Crystal, Space group, Case, Method, Remark, Principal ¹⁷⁷Hf hyperfine value (smallest in size) [MHz], Principal ¹⁷⁷Hf hyperfine value (middle in size) [MHz], Principal ¹⁷⁷Hf hyperfine value (largest in size) [MHz]
m-hafnia, -, "Ta(Hf)-Zr(Hf) pair, charge 0, spin 1/2, about C1 symmetry, nucleus: Hf with 7 O at 2.04 to 2.25 Å, 3.44 Å from the atom with the most spin", HSE06 hybrid DFT, hardly checked against measurements for such a metal; the isotropic part lacks core polarization, 6.57, 6.74, 7.41
ordered Hf₀.₅Zr₀.₅O₂, Pc, "C(O)-C(O) pair, polar orthorhombic phase, Hf and Zr in alternate (001) planes, charge -1, spin 1/2, on the O site with 2 Hf and 2 Zr at a mean 2.19 Å and the O site with 2 Hf and 2 Zr at a mean 2.19 Å, about C1 symmetry, nucleus: Hf with 6 O at 2.04 to 2.28 Å and 1 C at 2.48 Å, 3.55 Å from the atom with the most spin, mean of 2 alike", HSE06 hybrid DFT, "hardly checked against measurements for such a metal; this charge is never the stable one; the orbital term is left out, and may be large; the isotropic part lacks core polarization", 72.4, 74.6, 90.0